When Ru-site Cl in cubic RuAl (Pm-3m, No. 221) is calculated with DFT-PBEsol (remark: not checked against measurements), the formation energy relative to that of Cl's most stable site (extreme Ru-rich limit, where a native defect costs no energy) is 0.83 eV, the formation energy relative to that of Cl's most stable site (extreme Al-rich limit, where a native defect costs no energy) is 0.00 eV and the formation energy relative to that of Cl's most stable site (chemical potentials midway between their two extremes) is 0.00 eV.